| Formula | Case | Theory | Remark | Result |
|---|---|---|---|---|
| interstitial hydrogen in amorphous indium zinc oxide (In:Zn = 1:5) | S4 (150-atom structural model) | r²SCAN | a learned potential made the glass; not checked against measurements | mean energy over all O sites, relative to the most stable form found (charge +1) 0.67 eV; standard deviation of the energy over all O sites (charge +1) 0.37 eV |
| V_O in amorphous In-Ga-Zn-O (In:Ga:Zn = 1:3:6 at. ratio) | S2 (154-atom structural model) | r²SCAN | a learned potential made the glass; not checked against measurements | mean energy over all O sites, relative to the most stable form found (charge +2, each only locally relaxed) 1.70 eV; standard deviation of the energy over all O sites (charge +2, each only locally relaxed) 0.69 eV |
| interstitial H in amorphous In-Ga oxide (In:Ga = 2:1) | 180-atom sample no. 6 | r²SCAN | a learned potential made the glass; not checked against measurements | mean energy over all O sites, relative to the most stable form found (charge +1) 0.83 eV; standard deviation of the energy over all O sites (charge +1) 0.34 eV |
| oxygen vacancy in low-density amorphous InGaZnO4 (5.53 g/cm³) | S7 (168-atom structural model) | r²SCAN | a learned potential made the glass; not checked against measurements | mean energy over all O sites, relative to the most stable form found (charge +2, each only locally relaxed) 1.69 eV; standard deviation of the energy over all O sites (charge +2, each only locally relaxed) 0.68 eV |
| H_i in a-In-Ga-Zn-O (In:Ga:Zn = 3:1:1) | S8 (168-atom structural model) | r²SCAN | a learned potential made the glass; not checked against measurements | mean energy over all O sites, relative to the most stable form found (charge +1) 1.04 eV; standard deviation of the energy over all O sites (charge +1) 0.42 eV |
| interstitial hydrogen in amorphous indium zinc oxide (In:Zn = 1:1) | S1 (162-atom structural model) | r²SCAN | a learned potential made the glass; not checked against measurements | mean energy over all O sites, relative to the most stable form found (charge +1) 0.61 eV; standard deviation of the energy over all O sites (charge +1) 0.32 eV |
| H_i in amorphous Ga2O3 | S5 (180-atom structural model) | r²SCAN | a learned potential made the glass; not checked against measurements | mean energy over all O sites, relative to the most stable form found (charge +1) 0.94 eV; standard deviation of the energy over all O sites (charge +1) 0.42 eV |
| V_O in amorphous Ga-Zn-O (Ga:Zn = 2:1 at. ratio) | S5 (168-atom structural model) | r²SCAN | a learned potential made the glass; not checked against measurements | mean energy over all O sites, relative to the most stable form found (charge +2, each only locally relaxed) 1.94 eV; standard deviation of the energy over all O sites (charge +2, each only locally relaxed) 0.79 eV |
| interstitial H in amorphous In-Ga-Zn oxide (In:Ga:Zn = 1:1:2) | 162-atom sample no. 6 | r²SCAN | a learned potential made the glass; not checked against measurements | mean energy over all O sites, relative to the most stable form found (charge +1) 0.89 eV; standard deviation of the energy over all O sites (charge +1) 0.38 eV |
| H_i in amorphous In2O3 | S6 (180-atom structural model) | r²SCAN | a learned potential made the glass; not checked against measurements | mean energy over all O sites, relative to the most stable form found (charge +1) 0.96 eV; standard deviation of the energy over all O sites (charge +1) 0.40 eV |
| V_O in amorphous In-Ga-Zn-O (In:Ga:Zn = 2:1:1 at. ratio) | S8 (171-atom structural model) | r²SCAN | a learned potential made the glass; not checked against measurements | mean energy over all O sites, relative to the most stable form found (charge +2, each only locally relaxed) 1.82 eV; standard deviation of the energy over all O sites (charge +2, each only locally relaxed) 0.68 eV |
| interstitial hydrogen in amorphous gallium zinc oxide (Ga:Zn = 1:5) | S7 (150-atom structural model) | r²SCAN | a learned potential made the glass; not checked against measurements | mean energy over all O sites, relative to the most stable form found (charge +1) 0.84 eV; standard deviation of the energy over all O sites (charge +1) 0.36 eV |
| V_O in amorphous In-Ga-Zn-O (In:Ga:Zn = 1:1:4 at. ratio) | S1 (156-atom structural model) | r²SCAN | a learned potential made the glass; not checked against measurements | mean energy over all O sites, relative to the most stable form found (charge +2, each only locally relaxed) 1.58 eV; standard deviation of the energy over all O sites (charge +2, each only locally relaxed) 0.61 eV |